{"compound": "BiAlSe3", "space_group": "Ama2, #40", "method": "DD-RSH-CAM with spin-orbit coupling", "calculated excess of the least direct gap over the band gap by DD-RSH-CAM [eV]": 0.29}
{"compound": "NaCaGaN2", "space_group": "P2/m, #10", "method": "DD-RSH-CAM with spin-orbit coupling", "calculated excess of the least direct gap over the band gap by DD-RSH-CAM [eV]": 0.11}
{"compound": "B-type Y2O3", "method": "DD-RSH-CAM with spin-orbit coupling", "calculated excess of the least direct gap over the band gap by DD-RSH-CAM [eV]": 0.24}
{"compound": "CaSnO3", "space_group": "Pnma", "method": "DD-RSH-CAM with spin-orbit coupling", "calculated excess of the least direct gap over the band gap by DD-RSH-CAM [eV]": 0.00}